Simulation summary

r2SCAN+rVV10 gives the band of the C-H stretch of CH3 bonded to N (the 2nd highest in wavenumber of 3 such; 2 modes per cell) at the reacting site after the step N-H* + Hf(NEtMe)4 → N-Hf(NEtMe)3* + HNEtMe on AlN(10-10) slab with a single H adsorbed on every top-layer N and a single NH2 on every top-layer Al (0.9 nm² surface cell) (remark: noisy force constants; the product may have lower forms) a Cartesian force constant between the bond's two atoms (along the bond) of 27.2 eV/Å².